Simulation summary

a-InGaZnO<sub>4</sub> (cooling rate 3 K/ps), O atom (bonded to 2 In and 1 Ga; 2.03 Å from the defect) at interstitial H (charge +1; as a hydroxyl; nearest metals Ga at 2.3 Å, Ga at 2.4 Å, In at 2.6 Å, Ga at 3.0 Å and Ga at 3.0 Å)
functional: LAK on r²SCAN geometries
remark: such values missed their lab check; a learned potential made the glass
oxygen-17 quadrupolar coupling C_Q: 4.14 MHz